At the DFT-PBE level, orthorhombic NbTi2ZrSi8 [Amm2, #38] shows a formation energy of -0.53 eV/atom.

At the PET-OMat-S (machine-learned potential) level, a free-standing 2D crystal of MgGeI4 shows a formation energy of -0.83 eV/atom.

At the rev-vdW-DF2 level, monoclinic Sn3CdO4 [Cm, #8] shows a formation energy of -1.25 eV/atom.

According to WC, tetragonal Nb3TaIn2Ge4Sb2 [I4mm, #107] has a formation energy of -0.15 eV/atom.

According to DFT-PBE, tetragonal Al4NiRhIr2 [P4mm, #99] has a formation energy of -0.90 eV/atom.

According to DFT-PBE, rhombohedral CuNb [R-3m, #166] has a formation energy of 0.25 eV/atom.

At the DFT-r2SCAN level, tetragonal GaCo3Mn3Ge [P4mm, #99] (remark: doubtful: it includes the strain energy of another functional's geometry) shows a formation energy of -0.09 eV/atom.

According to DFT (LDA), tetragonal VNa4O4 [I-4, #82] has a formation energy of -2.10 eV/atom.

At the DFT (LDA) level, rhombohedral In5P2As2Sb [R3m, #160] shows a formation energy of -0.16 eV/atom.

At the DFT-PBE level, orthorhombic Zn4CoHo [Pmma, #51] shows a formation energy of -0.24 eV/atom.

At the WC level, orthorhombic NiTi5Ge3Si3 [Imm2, #44] (remark: doubtful: it includes the strain energy of another functional's geometry) shows a formation energy of -0.43 eV/atom.

According to DFT-PBE, orthorhombic ordered W0.5Mo0.5O3 [Cmcm, #63] (Cmcm order with 100% unlike pairs) has a formation energy of -2.05 eV/atom.

According to rVV10, hexagonal Pt2Si3 [P63/mmc, #194] (remark: doubtful: it includes the strain energy of another functional's geometry) has a formation energy of -0.39 eV/atom.

At the MACE-MPA-0 (machine-learned potential) level, tetragonal PtFeMn [I4mm, #107] shows a formation energy of -0.11 eV/atom.

At the DFT (LDA) level, monoclinic BaSO3 [P21/m, #11] (remark: doubtful: it includes the strain energy of another functional's geometry) shows a formation energy of -2.55 eV/atom. Measurements on it find a formation enthalpy of -282.5 kcal/mol (298 K).

At the AM05 level, tetragonal InYN2 [P4/nmm, #129] (remark: doubtful: it includes the strain energy of another functional's geometry) shows a formation energy of -0.95 eV/atom.

According to rev-vdW-DF2, AlAsNP [P3m1] has a formation energy of -0.42 eV/atom.

According to MACE-MPA-0 (machine-learned potential), tetragonal Ta2La3N3O4 [I-4m2, #119] has a formation energy of -2.43 eV/atom.

According to SevenNet-l3i5 (machine-learned potential), monoclinic Al6Cu4CoIr [P2/m, #10] has a formation energy of -0.33 eV/atom.

According to rVV10, NbMoS4 [Cm] has a formation energy of -1.06 eV/atom.

According to AM05, NiAg [R-3m] (remark: doubtful: it includes the strain energy of another functional's geometry) has a formation energy of 0.31 eV/atom.

According to BLYP, MgSiN2 [R3m] has a formation energy of -0.99 eV/atom.

According to optB88-vdW, orthorhombic Nb2Pd3Se8 [Pbam, #55] has a formation energy of -0.60 eV/atom.

According to PET-OMat-S (machine-learned potential), cubic ZnPdBe4 [F-43m, #216] has a formation energy of -0.33 eV/atom.

At the DFT-PBE level, hexagonal AlAu2BC2 [P-6m2, #187] (remark: doubtful: it includes the strain energy of another functional's geometry) shows a formation energy of 0.84 eV/atom.

At the DFT-PBEsol level, orthorhombic TiHfSr2O6 [Amm2, #38] shows a formation energy of -3.37 eV/atom.

According to DFT-PBEsol, Ga2NAs [P-4m2] has a formation energy of -0.15 eV/atom.

According to vdW-DF2, monoclinic Pb3GeO4 [Cm, #8] (remark: doubtful: it includes the strain energy of another functional's geometry) has a formation energy of -1.19 eV/atom.

At the RPBE level, fluorite-type NiSi2 shows a formation energy of -0.27 eV/atom. Experiment gives it a formation enthalpy of -20.7 kcal/mol (CaF2 type).

At the SevenNet-l3i5 (machine-learned potential) level, BeLa2As2Te [P-6m2] shows a formation energy of -0.95 eV/atom.

According to PET-OMat-S (machine-learned potential), monoclinic AlIn7P6Sb2 [Pm, #6] has a formation energy of -0.19 eV/atom.

At the DFT-PBEsol level, monoclinic SnHfO4 [Cm, #8] shows a formation energy of -2.54 eV/atom.